DFT results

Crystal; Symmetry; Functional; Result; experimental value
Ni2CoThY3CsC9; Pmn21; r²SCAN; "crystal density 5.91 g/cm^3; energy relative to competing phases 72 meV/atom; cohesion energy 6.27 eV/atom; electronic DOS g(EF) 0.22 per eV per atom"; -
TaB; Cmcm; r²SCAN; "crystal density 14.18 g/cm^3; energy relative to competing phases -69 meV/atom; cohesion energy 7.96 eV/atom; electronic DOS g(EF) 0.20 per eV per atom"; density = 14.19 g/cm³ (orthorhombic, theoretical density from lattice)
K2NiF4-type SnBa2O4; -; r²SCAN; "crystal density 6.60 g/cm^3; energy relative to competing phases -30 meV/atom; cohesion energy 5.28 eV/atom"; SnBa2O4 (I4/mmm): density = 6.4 g/cm³ (nanostructure, experimental, nanocrystalline powder, hydrostatic in toluene)
InTi3; Pm-3m; r²SCAN; "crystal density 5.74 g/cm^3; energy relative to competing phases -18 meV/atom; cohesion energy 4.31 eV/atom; electronic DOS g(EF) 0.58 per eV per atom"; -
Fe5Co4Al; P4/mmm; r²SCAN; "crystal density 7.78 g/cm^3; energy relative to competing phases 21 meV/atom; cohesion energy 4.82 eV/atom; electronic DOS g(EF) 0.29 per eV per atom"; -
rock-salt HfN; Fm-3m; r²SCAN; "crystal density 13.80 g/cm^3; energy relative to competing phases 39 meV/atom; cohesion energy 7.45 eV/atom; electronic DOS g(EF) 0.30 per eV per atom"; density = 13.84 g/cm³ (cubic, theoretical), cohesive energy = 7.99 eV per atom (NaCl type)
Re2TaSi; Fm-3m; r²SCAN; "crystal density 16.40 g/cm^3; energy relative to competing phases 161 meV/atom; cohesion energy 7.19 eV/atom; electronic DOS g(EF) 0.38 per eV per atom"; -
RbScSiO4; I-4; r²SCAN; "crystal density 2.82 g/cm^3; energy relative to competing phases 81 meV/atom; cohesion energy 6.03 eV/atom"; -
TaHfC2; R-3m; r²SCAN; "crystal density 13.58 g/cm^3; energy relative to competing phases -14 meV/atom; cohesion energy 8.32 eV/atom; electronic DOS g(EF) 0.27 per eV per atom"; Ta0.5Hf0.5C (alloy, rock salt, Fm-3m): density = 13.6 g/cm³ (X-ray diffraction)
Mg7Cu2S8; P-3m1; r²SCAN; "crystal density 3.17 g/cm^3; cohesion energy 3.93 eV/atom"; -
Cd2Sr2SbAsF2; R3m; r2SCAN+rVV10; "crystal density 5.58 g/cm^3; energy relative to competing phases 87 meV/atom; cohesion energy 3.74 eV/atom"; -
SnZnCu2S4; I-4; r²SCAN; "crystal density 4.60 g/cm^3; energy relative to competing phases 2 meV/atom; cohesion energy 3.62 eV/atom"; density = 4.61 g/cm³ (tetragonal)
Ta2Hf3C4; P-3m1; r²SCAN; "crystal density 13.49 g/cm^3; energy relative to competing phases 5 meV/atom; cohesion energy 8.22 eV/atom; electronic DOS g(EF) 0.20 per eV per atom"; -
V3MnN4; Pm-3m; r²SCAN; "crystal density 6.09 g/cm^3; energy relative to competing phases 114 meV/atom; cohesion energy 5.60 eV/atom; electronic DOS g(EF) 0.61 per eV per atom"; -
Be8Zn2Li3B3O16; P-4; r²SCAN; crystal density 3.56 g/cm^3; -
RuNiTa2; Fm-3m; r²SCAN; "crystal density 14.36 g/cm^3; energy relative to competing phases 194 meV/atom; cohesion energy 6.88 eV/atom; electronic DOS g(EF) 1.00 per eV per atom"; -